First-principles data

r²SCAN+U gives YMnTeO$_{6}$ (No. 15) a mean on site force constant (Y) of 177 N/m, a mean on site force constant (Mn) of 338 N/m, a mean on site force constant (Te) of 744 N/m and a mean on site force constant (O) of 224 N/m.
r2SCAN gives Cu$_{2}$CdO$_{4}$ (No. 88) a rms displacement along one axis at 0 K (Cu) of 0.036 Å, a rms displacement along one axis at 0 K (Cd) of 0.037 Å and a rms displacement along one axis at 0 K (O) of 0.054 Å.